Calculations on V_O near the orthorhombic Hf0.5Zr0.5O2(100)/amorphous SiO2 interface (layer: amorphous SiO2, distance from interface 1: 4.4 Å, bonded atoms: 2 Si) with HSE06 hybrid DFT (remark: one site in one model; shallow levels aren't counted) yield a stable charge with the Fermi level at the VBM of orthorhombic Hf0.5Zr0.5O2 of 2 e and a stable charge with the Fermi level at the CBM of orthorhombic Hf0.5Zr0.5O2 of 0.00 e.